Within SOGGA, the GePb₄Se₅ (100) surface (I4, no. 79) (film thickness 9.5 Å) (remark: doubtful: it includes the strain energy of another functional's geometry) is found to have a surface energy σ of 0.33 J/m^2.
Within HSE06, substitutional vanadium on the Ti site in Hf₂ScTiZr₄ (P4/mmm, no. 123) (1-in-4 replacement) (remark: doubtful: it includes the strain energy of another functional's geometry) is found to have a substitution energy E_sub of -0.06 eV.
Within rev-vdW-DF2, the PbSe₂Sn₂Te (11-20) surface (P3m1, no. 156) (film thickness 4.3 Å) is found to have an EA of 3.75 eV.
Within optB88-vdW, a sheet of MoSSe (R3m, no. 160) (4L) is found to have a cleavage energy E_cl of 0.42 J/m^2.
Within WC, Ag₇Ca₃Pd₂ (R-3m, no. 166) is found to have an electronic DOS in a window of about ±0.4 eV centered on the Fermi energy of 0.411 states/eV per atom.
CoCu₃ (P-6m2, no. 187) was studied in r²SCAN (remark: without LO-TO splitting), where its highest-frequency Γ mode without LO–TO splitting equals 268 cm^-1.
Within rev-vdW-DF2, the Hg₃Se₄Sn (010) surface (Pmn2₁, no. 31) (film thickness 15.0 Å) is found to have an EA of 3.84 eV.
Within r²SCAN, a neutral F vacancy (next to 1 Cu and 1 Ni) in Tl2CuNiF6 (P4/mmm) (30-atom cell) (remark: not the ground state) is found to have an electronic DOS in a window of about ±0.4 eV centered on the Fermi energy of 0.120 states/eV per atom, a DOS spin polarization near E_F of -97.05 %, a total magnetic moment per cell of 8 Bohr magnetons and a max. atomic spin moment m_s of 1.757 Bohr magnetons.
Ag₂Ca₂ClITe₂ (C2/m, no. 12) was studied in rev-vdW-DF2, where its E_form equals -1.26 eV atom⁻¹.
Within PBEsol, a neutral C interstitial defect (Cᵢ) in AlMo₄Nb₅ (P4/mmm, no. 123) (40-atom supercell) is found to have an electronic DOS in a window of about ±0.4 eV centered on the Fermi energy of 0.688 states/eV per atom.
Within N12, a neutral F monovacancy (V_{F}) (site 1 of 2) in Li₂PtF₆ (lithium hexafluoroplatinate(IV)) (P4₂/mnm, no. 136) (36-atom supercell) is found to have a computed largest energy gap near the Fermi level of 0.909 eV and a computed energy gap between occupied and unoccupied states of 0.909 eV.
the CdMgS₃Zn (100) surface (Imm2, no. 44) (film thickness 7.9 Å) was studied in HSE06, where its average nearest-neighbor distance equals 2.373 Å, its z_max − z_min of the slab's atomic positions equals 6.345 Å and its minimum nearest-neighbour distance equals 2.296 Å.
Within LDA, the (100) surface of Ag3PSe4 (Pmn21) (3.9 Å film) (remark: doubtful: it includes the strain energy of another functional's geometry) is found to have a surface energy σ of 0.59 J/m^2.
A (110) film of CaPd₅Sc₄ (around 9 Å in thickness, indices relative to the ordered structure's axes, outermost Ca exchanged for La) was studied in r²SCAN, where its vacuum work function equals 3.29 eV.
the Nb₂Sn₃ (001) surface (Cmce, no. 64) (film thickness 10.6 Å) was studied in r²SCAN, where its electronic DOS in a window of about ±0.2 eV centered on the Fermi energy equals 0.595 states/eV per atom.
Within PBEsol, a (10-10) film of Bi₂InPd₆ (with a thickness of about 13 Å, orientation given in the ordered crystal's own axes) is found to have a vacuum work function of 4.43 eV.
Substitutional Bi on the Mg site (Bi_{Mg}) (site 2 of 2) in Mg₃V₂O₈ (magnesium orthovanadate) (Cmce, no. 64) (1-in-6 replacement) was studied in LDA, where its total magnetic moment per cell equals 1 Bohr magnetons and its max. atomic spin moment m_s equals 0.407 Bohr magnetons.
the C₄MoTi₂W (11-20) surface (R3m, no. 160) (film thickness 7.6 Å) was studied in r²SCAN+rVV10+SOC (remark: doubtful: it includes the strain energy of another functional's geometry), where its surface energy σ equals 3.32 J/m^2.
Within r²SCAN, a neutral Ar interstitial in RbFeO6I (P312) (27-atom cell, from the pure elements) is found to have a ΔE_f of 1.21 eV.
Within HSE06, a neutral Ge-on-Pt antisite defect (Ge_{Pt}) (site 3 of 3) in Ca₂Ge₃NiPt₄ (P-4m2, no. 115) (30-atom supercell) is found to have an electronic DOS in a window of about ±0.4 eV centered on the Fermi energy of 0.423 states/eV per atom.
the AsNiPZr₂ (11-20) surface (P6₃/mmc, no. 194) (film thickness 7.6 Å) was studied in HSE06, where its computed band-gap energy equals 0.00 eV.
Within PET-MAD-S 1.6 (machine-learned potential), the Al₃Ti₂Zn (100) surface (Cmmm, no. 65) (film thickness 7.7 Å) is found to have a surface energy σ of 2.01 J/m^2.
the AgAl₃Ge₂Sc₃ (10-10) surface (P-62m, no. 189) (film thickness 5.8 Å) was studied in vdW-DF3-opt2, where its electronic DOS in a window of about ±0.2 eV centered on the Fermi energy equals 0.316 states/eV per atom.
Al₄As₂GaInSb₄ (Cm, no. 8) was studied in r²SCAN+D3(BJ) (remark: doubtful: it includes the strain energy of another functional's geometry), where its energy of mixing ΔE_mix (reference states: InGaAl₄Sb₆ and InGaAl₄As₆, both in space group Cm) equals 32.31 meV per atom.